r²SCAN, for the best-conducting or the mean polarisation run on HfTa2C (space group Cmmm) (remark: above a zero of ε1 at 1.74 eV that is too damped to count) finished: energy of the lowest-lying plasmon mode for the most conducting or the mean polarization = 20.26 eV
r²SCAN, for the best-conducting or the mean polarisation run on orthorhombic SmPd2Ge (space group Pnma) (remark: above a zero of ε1 at 0.41 eV that is too damped to count) finished: energy of the lowest-lying plasmon mode for the most conducting or the mean polarization = 13.12 eV
r²SCAN, for the best-conducting or the mean polarisation run on orthorhombic Y2B3C2 (space group Cmmm) (remark: above a zero of ε1 at 1.98 eV that is too damped to count) finished: energy of the lowest-lying plasmon mode for the most conducting or the mean polarization = 15.69 eV
r²SCAN, for the best-conducting or the mean polarisation run on antiperovskite Mn4N (space group Pm-3m) (remark: above a zero of ε1 at 0.65 eV that is too damped to count) finished: energy of the lowest-lying plasmon mode for the most conducting or the mean polarization = 12.90 eV
r²SCAN, for the best-conducting or the mean polarisation run on monoclinic KCuMnSe3 (space group P21/m) (remark: above a zero of ε1 at 0.82 eV that is too damped to count) finished: energy of the lowest-lying plasmon mode for the most conducting or the mean polarization = 15.72 eV
r²SCAN, for the best-conducting or the mean polarisation run on monoclinic Sc4Zn (space group C2/m), wavelength: 633, thickness: 10 (remark: above a zero of ε1 at 0.13 eV that is too damped to count) finished: energy of the lowest-lying plasmon mode for the most conducting or the mean polarization = 13.17 eV
r²SCAN, for the best-conducting or the mean polarisation run on tetragonal Hg2Cd (space group I4/mmm) finished: energy of the lowest-lying plasmon mode for the most conducting or the mean polarization = 6.73 eV
r²SCAN, for the best-conducting or the mean polarisation run on orthorhombic Ta3SiC (space group Cmcm) (remark: above a zero of ε1 at 1.30 eV that is too damped to count) finished: energy of the lowest-lying plasmon mode for the most conducting or the mean polarization = 21.51 eV
r²SCAN+rVV10, for the best-conducting or the mean polarisation run on tetragonal Ho2MgSn2 (space group P4/mbm) (remark: above a zero of ε1 at 0.68 eV that is too damped to count) finished: energy of the lowest-lying plasmon mode for the most conducting or the mean polarization = 13.71 eV
PBEsol, for the best-conducting or the mean polarisation run on tetragonal Nd2BiO2 (space group I4/mmm), wavelength: 633, thickness: 10 finished: energy of the lowest-lying plasmon mode for the most conducting or the mean polarization = 1.97 eV
r²SCAN+rVV10, for the best-conducting or the mean polarisation run on Rh2Si (space group Pnma) (remark: above a zero of ε1 at 1.08 eV that is too damped to count) finished: energy of the lowest-lying plasmon mode for the most conducting or the mean polarization = 23.61 eV
r²SCAN, for the best-conducting or the mean polarisation run on hexagonal ScCuGe (space group P-62m) (remark: above a zero of ε1 at 0.49 eV that is too damped to count) finished: energy of the lowest-lying plasmon mode for the most conducting or the mean polarization = 15.97 eV
r²SCAN, for the best-conducting or the mean polarisation run on tetragonal SrInBi2 (space group P4/mmm) finished: energy of the lowest-lying plasmon mode for the most conducting or the mean polarization = 11.21 eV
r²SCAN+D4, for the best-conducting or the mean polarisation run on rhombohedral BiSc3Te2 (space group R-3m) (remark: above a zero of ε1 at 1.26 eV that is too damped to count) finished: energy of the lowest-lying plasmon mode for the most conducting or the mean polarization = 16.25 eV
PBEsol, for the best-conducting or the mean polarisation run on inverse perovskite Er3InN, wavelength: 555, thickness: 200 finished: energy of the lowest-lying plasmon mode for the most conducting or the mean polarization = 0.72 eV, photon energy for an interband contribution of 1 to the imaginary permittivity (light polarized along the best-conducting direction or polarization-averaged) = 1.01 eV
r²SCAN+D4, for the best-conducting or the mean polarisation run on hexagonal Sc4SbTe3 (space group P63/mmc) (remark: above a zero of ε1 at 1.39 eV that is too damped to count) finished: energy of the lowest-lying plasmon mode for the most conducting or the mean polarization = 16.39 eV